[r2SCAN+rVV10] α-cristobalite SiO2(101) with 4.9 single silanols per nm², C atom (in C10H31N5Ta; bonded to 3 H and N; one of 10 alike) of reacted Ta(NMe2)5 (turned into C10H31N5Ta (with H from the slab, on O)), coverage 0.61 per nm² (remark: other products may be lower): shortest bond length C-H = 1.09 Å, longest bond length C-H = 1.10 Å, bond length C-N = 1.46 Å, height above the adsorbate-free surface's top heavy atom = 3.1 Å
[r2SCAN+rVV10] OH-terminated amorphous HfO₂ (6.7 OH nm⁻²), C atom (in C8H25HfN4; bonded to 3 H and N; one of 8 alike) of reacted Hf(NMe2)4 (turned into C8H25HfN4 (with H from the slab, on Hf and O)), adsorbate coverage of 0.84 per nm² (remark: one small patch, and a learned potential made the glass; other products may be lower): shortest bond length C-H = 1.09 Å, longest bond length C-H = 1.10 Å, bond length C-N = 1.45 Å, height above the adsorbate-free surface's top heavy atom = 2.8 Å